Calculated properties

r²SCAN+rVV10 gives the reaction Zn(C2H5)2(g) → ZnC2H5* + C2H5* (dissociative adsorption; ZnC2H5 goes to the As atom and C2H5 to the Ga atom) at two top atoms that face each other across a trough (bare Ga and bare As) on clean GaAs(110) surface (1.35 nm² surface cell) a new Zn-As bond length in the product of 2.39 Å and a new C-Ga bond length in the product of 2.02 Å.
PBEsol on HSE06 geometries predicts that a pair made of titanium on the hafnium site and hydrogen in an interstitial position in hafnium dioxide (HfO<sub>2</sub>) in Pca2<sub>1</sub> (0 charge state, S = 1/2, symmetry close to C1) (remark: the electron may be partly the host's own) has an integrated spin density summed over all H sites of 0.01 electrons, an integrated spin density summed over all Hf sites of 0.04 electrons, an integrated spin density summed over all O sites of 0.10 electrons and an integrated spin density summed over all Ti sites of 0.85 electrons.
r²SCAN + T-matrix and Boltzmann transport gives chromium in an interstitial position in 4H-carborundum (4H polytype, Q = +1 e, 1 unpaired electron(s), no phonon scattering by free carriers, 1×10²⁰ cm⁻³ of the defect, orientation-averaged) (remark: this method missed its lab check on dopants that give free carriers; the defect's scattering is probably a little low; leaves out scattering by the defect's spin or reorientation) a phonon thermal conductivity degradation (T = 300 K) of 48 % and a 1/κ<sub>defective</sub> − 1/κ<sub>pristine</sub> at room temperature of 2.1 m K/kW.
DD-r²SCAN gives palladium on the titanium site in tetragonal strontium titanium oxide (net magnetization 0 μB (q = 0), 1 μB (q = -1)) (remark: depends on the cell's size; may include a distortion of the host itself; from an extrapolated curve; such barriers missed their lab check, and real ones can be far lower) a classical thermal barrier for electron capture from the 1D configuration-coordinate model, starting charge state 0 of 0.00 eV.
CCSD(T) with measured sublimation enthalpies gives the reaction WH2Cp2(g) + 26 O3(g) → W(s) + 10 CO2(g) + 26 O2(g) + 6 H2O(g) an enthalpy change of the reaction at 298 K of -98.95 eV.
DD-PBE0 gives a single F-for-O substitution in a low-density model of amorphous InGaZnO<sub>4</sub> at 4.75 g/cm³ (at an O site with original bond lengths of 1.95, 2.00 and 2.05 Å (Zn–O) and 2.06 Å (In–O)) (remark: a learned potential made the glass; not checked against measurements; one site in one model) a Fermi level, counted upwards from the conduction band minimum, at which the ion takes two electrons and parts into a neutral O vacancy and a distant ion (charge +1) of -0.01 eV.
PBEsol ΔSCF on r²SCAN+rVV10 geometries predicts that a Cl atom (bonded to Si of the surface) of reacted HCl (split into Cl (on Si) and H (on N)) on bare β-Si3N4(10-10) (coverage 0.76 per nm²) (remark: not checked against measurements; other products may be lower) has a Cl 2p3/2 binding energy minus that of Cl bonded to H in gaseous HCl of -1.96 eV.
DFT-r2SCAN predicts that a freestanding 2.41-nm-diameter nanowire oriented along the [111] direction of aluminium (Al) in Fm-3m (199 atoms per unit cell) has an average bond length change upon relaxation from the ideal cut of -0.3 % and a maximum wire width measured from nucleus to nucleus of 23.3 Å.
rev-vdW-DF2 predicts that the reaction SiH4* + Cl* → SiH3* + HCl* on Si-terminated MnP-type RhSi(011) (axes b < a < c) precovered with 8.8 Cl per nm² (surface cell area 1.58 nm²) (remark: this method missed its lab check on clean surfaces' barriers; DFT didn't follow the whole path; it binds differently on the clean surface) has an E<sub>TS</sub>(covered) − E<sub>TS</sub>(clean), both relative to the gas phase of 0.51 eV.
DFT-r2SCAN predicts that a Ga atom (bonded to 5 O; 3.59 Å from the defect) at an O vacancy holding two H (charge 0; as two H on metals; the missing O was bonded to 3 Ga; nearest metals Ga at 1.9 Å, Ga at 2.1 Å, Ga at 2.6 Å, Ga at 3.0 Å and Ga at 3.4 Å) in amorphous Ga-Zn oxide (Ga:Zn = 5:1) (remark: not checked against measurements; a learned potential made the glass; with the core hole its sign may differ) has an initial-state Ga 1s core-level binding energy shift relative to the Ga average in the defect-free film of -0.37 eV and a Ga 1s BE shift (initial state only, same atom, defective minus pristine) of -0.06 eV.
r²SCAN+rVV10 predicts that the reaction O-AlMeCl* + H → O-AlCl(CH2)* + H2 (hydrogen abstraction by a radical; following O-H* + AlMe2Cl → O-AlMeCl* + CH4; the grafted Al is bonded to one O and one OH of the surface) on (101)-oriented alpha-cristobalite SiO<sub>2</sub> with a silanol number of 4.9 OH/nm2 (all single silanols) (1.63 nm² supercell) has an E<sub>HOMO</sub> − E<sub>vac</sub> of the slab before the reaction step of -7.32 eV, a slab LUMO energy relative to vacuum before the reaction step of -1.82 eV and an outward dipole moment of the cell at the transition state relative to the unreacted surface of 0.12 e Å.
harmonic transition-state theory on RPBE//rev-vdW-DF2 gives adsorbed CH<sub>3</sub>NH<sub>2</sub> splitting into adsorbed CH<sub>3</sub> and NH<sub>2</sub> on tetragonal MoSi<sub>2</sub>(110) with Mo/Si termination a 200 °C forward rate constant, log10(k/s⁻¹) of -11.3, a 300 °C forward rate constant, log10(k/s⁻¹) of -7.0, a 400 °C forward rate constant, log10(k/s⁻¹) of -4.0, a common logarithm of the rate constant of the back reaction in s⁻¹ per site, at 300 °C and unit coverages of -6.4 and a log10 of the probability of reaction per surface impingement from the gas at 300 °C of -18.2.
rev-vdW-DF2 gives the bond-breaking step N<sub>2</sub>O* → NO* + nitrogen adatom on ruthenium (0001) with a preadsorbed CH<sub>3</sub> density of 5.9 nm⁻² (surface cell area 1.02 nm²) (remark: not checked against measurements) a reaction energy relative to isolated adsorbed species, without coadsorbate interactions of -2.06 eV.
r²SCAN+rVV10 on rescaled r²SCAN geometries gives the bound N–vacancy pair, with the vacancy on the P site, in molybdenum monophosphide (MoP) in P-6m2 (N coordinated by 6 Mo) (remark: not checked against measurements) an interstitial N–vacancy binding energy without zero-point correction (positive = attractive) of 3.71 eV and an energy released when the vacancy captures an interstitial N atom (positive if exothermic, with r²SCAN zero-point correction) of 3.79 eV.
DD-PBE0 predicts that O interstitial in amorphous Ga-Zn-O (Ga:Zn = 2:1) (site whose charge-0 minimum is a peroxide ion, with neighbours Ga (1.96 Å), Zn (2.02 Å) for one O and Zn (1.98 Å), Ga (1.98 Å) for its partner O) (remark: a learned potential made the glass; not checked against measurements, and a related check on crystals missed; one site in one model; includes a lasting rearrangement of the glass) has an E<sub>c</sub> − ε(0/2-) of 2.22 eV and an ε(0/2-) − E<sub>v</sub> of 2.27 eV.
harmonic transition-state theory on RPBE//rev-vdW-DF2 predicts that the reaction Mo((CH3)3CN)2Cl2* → Mo(CH3C(CH2)(CH3)N)((CH3)3CN)Cl2* + H* on Mo(110) precovered with 2.3 (CH3)3CN per nm² (surface cell area 1.75 nm²) (remark: may be too fast, as any rise to the separated fragments isn't counted) has a log10(s<sub>r</sub>) at 300 °C, with s<sub>r</sub> the reactive sticking coefficient without blocking by the layer of -30.2.